Simulation summary

PBE0-D3(BJ) on r2SCAN+rVV10 geometries run on amorphous HfSiO4, reaction Hf-O + NH3 → Hf-NH2 + H-O of one molecule with one Hf-O bond, at one 1.93 Å bond picked for a low transition state, with the attacked Hf bonded to 6 O, and the leaving O to 2 Hf at an angle of 144° to the bond (remark: barely checked against measurements; a learned potential made the glass; other bonds change too; probably about 0.2 eV too low, to judge by coupled cluster on molecules; the search is unsure in glasses with a metal; includes the molecule's move from another atom, where it may react more easily; the attacked bond doesn't fully break) finished: E_act with respect to the molecule's most favorable state next to the bond = 0.47 eV
r2SCAN-D4/SMD//B3LYP-D4 run on the aqueous cleavage of the Si-N bond of Si(OH)3-NH2 (a cluster model of silicon nitride) by H2F3⁻, 3 further explicit waters, etchant at 1 mol/L, associative path (remark: this method missed its lab check; ωB97M-V's Si-N barriers are far below those from measured etch rates) finished: Δ‡G at 25 °C (greatest increase from the reactants or any preceding local minimum) = 22.8 kJ mol⁻¹, log10 of the reaction rate per bond in 1/s from the Eyring equation at 25 °C with 1 M etchant = 8.8
harmonic transition-state theory on r2SCAN+rVV10//rev-vdW-DF2 run on *(CH3)2NNH2 → *CH3N(CH3)NH + *H on the N/Ti-terminated TiN(100) facet (remark: the same calculation in rev-vdW-DF2 missed its lab check on barriers) finished: base-10 logarithm of the forward reaction rate constant in s⁻¹ at 200 °C = 6.8, base-10 logarithm of the forward reaction rate constant in s⁻¹ at 300 °C = 7.8, base-10 logarithm of the forward reaction rate constant in s⁻¹ at 400 °C = 8.5, log₁₀(k_−1/s⁻¹), reverse step, per site with θ = 1 for each reacting adsorbate, T = 300 °C = 6.5, base-10 logarithm of the reactive sticking coefficient at 300 °C = -0.1
optB88-vdW//rev-vdW-DF2 run on the reaction SiBr2* → SiBr* + Br* on Si-terminated tetragonal MoSi2(112) (remark: the same calculation in rev-vdW-DF2 missed its lab check) finished: reaction barrier measured from the adsorbed reactant = 0.18 eV, transition-state level on the energy profile, with the gas-phase reactant as zero = -2.01 eV
r2SCAN run on monoclinic hafnium dioxide (space group P21/c, no. 14), Mo_Hf center, total magnetization (μB): 1 for q = -3, 0 for q = -4, metastable minimum for q = -3 (remark: one charge is never the lowest (negative U); one charge would lose its carrier to a band; such energies were too low in their lab check) finished: vertical defect-to-conduction-band transition energy, initial charge -4 = 0.71 eV
transition-state theory on r2SCAN+rVV10 run on Si(100)-(2×1), with one H on each dimer atom, reaction Si-H* + HfCp(OMe)3 → Si-OMe* + HfH(C5H5)(OMe)2 (HfCp(OMe)3 = (cyclopentadienyl)trimethoxohafnium), 1.18 nm² cell, gas at 10 Pa (remark: this method missed its lab check on sticking probabilities; the saddle covers only part of the step) finished: log10 of the site-normalized net reaction rate in s⁻¹ at 150 °C, with competing channels neglected = -6.6, log10 of the site-normalized net reaction rate in s⁻¹ at 250 °C, with competing channels neglected = -6.1, log10 of the site-normalized net reaction rate in s⁻¹ at 350 °C, with competing channels neglected = -5.8, log10 of the site-normalized net reaction rate in s⁻¹ at 450 °C, with competing channels neglected = -5.5
PBEsol ΔSCF on r2SCAN+rVV10 geometries run on bare Cu(111), Zn atom (in C2H5Zn; bonded to C, and to 3 Cu of the surface) of reacted ZnEt2 (split into C2H5Zn (on Cu) and C2H5 (on Cu)), coverage 0.67 per nm² (remark: not checked against measurements; other products may be lower) finished: core-level Zn 2p3/2 binding-energy shift (relative to Zn bonded to 2 C in gaseous ZnEt2, after adding the adsorbate-free surface's work function) = -2.18 eV
ωB97M-V//ωB97X-D3(BJ) run on gas-phase dissociation AsMe2(NCO)⁻ (in loosely held pieces) → AsMe2 + NCO⁻ (remark: not checked against measurements) finished: dissociation energy at 0 K = 0.39 eV
rev-vdW-DF2 run on AlH(N(CH3)3) adsorbed on W(110) (remark: this method missed its lab check) finished: energy of formation from Al(s), CH4(g), NH3(g) and H2(g) = -0.07 eV
r2SCAN run on amorphous phase of In-Ga-Zn-O with 1:1:4 cation stoichiometry, O atom (bonded to 1 Ga and 3 Zn; 3.06 Å from the defect) at interstitial H (charge +1; as a hydroxyl; nearest metals Ga at 2.5 Å, Zn at 2.5 Å, Zn at 2.6 Å, Zn at 2.7 Å and In at 2.8 Å) (remark: such values missed their lab check; a learned potential made the glass) finished: ¹⁷O quadrupolar coupling constant C_Q = 2.58 MHz, EFG asymmetry parameter η = 0.47
rev-vdW-DF2 run on Br atom transfer from adsorbed WBr3 to the Si-terminated (112) surface of tetragonal WSi2, leaving WBr2* (remark: this method puts whole depositions too far uphill) finished: reaction energy for separately adsorbed reactants and products = -0.24 eV
BEEF-vdW on rev-vdW-DF2 geometries run on clean (-111) surface of monoclinic ZrO2, ordered monolayer of the carboxylic acid C9H18O2 (R-COOH → RCOO* + H*, R = octyl, H* on a surface anion) (remark: not checked against measurements; a small difference, which magnifies errors) finished: differential reaction energy per molecule from 2.25 to 4.51 molecules/nm² (negative = favorable) = -1.6 eV
rev-vdW-DF2 run on PO on Al/Sc-terminated Al3Sc(111) finished: shortest O–Al bond length between adsorbate and surface = 1.90 angstrom, shortest O–Sc bond length between adsorbate and surface = 2.11 angstrom, shortest P–Al bond length between adsorbate and surface = 2.35 angstrom, shortest P–Sc bond length between adsorbate and surface = 2.66 angstrom, O–P bond length in the adsorbate = 1.76 angstrom
r2SCAN + Boltzmann transport with a constant mean free path run on orthorhombic intermetallic SrPtIn4 (space group Cmcm, no. 63), r2SCAN cell and atomic positions, with b > c > a (remark: this method missed its lab check; the bands' parts of the mean Hall coefficient nearly cancel, so unequal scattering could change even its sign) finished: apparent Hall density at T = 295 K based on the magnitude of the average R_H = 7.22 ×10²² cm⁻³, Hall-effect mobility at 295 K per nm of carrier mean free path = 0.477 cm²/(V s)
PBE0-D3(BJ)//ωB97X-D3(BJ) run on the gas-phase dissociative ionization e⁻ + Ga(NMe2)3 → Ga(NMe2)2⁺ + NMe2 + 2 e⁻ (remark: not checked against measurements) finished: 0 K thermochemical limit for the reaction = 9.23 eV
ωB97M-V//r2SCAN+rVV10 run on MgCl2 surface with (10-14) orientation, ligand transfer Cl* + H(Me2amd) → Me2amd* + HCl (Me2amd = N,N'-dimethylacetamidinate), which hands Me2amd to a top Mg atom (originally bonded to 5 Cl), periodic surface cell, 1.56 nm² in area (remark: r2SCAN+rVV10 missed its lab check on barriers; a lower path may exist; the product has a lower form; the saddle may be that of another motion) finished: overall energy barrier, desorption included (largest energy rise from any state to any later state) = 2.47 eV